Computed values

compound & symmetry & case & theory & γ_surf [J/m²] \\
\hline
Ti2Cu & I4/mmm & (100) surface, 4.3 Å film & PET-OMat-S (machine-learned potential) & 1.98 \\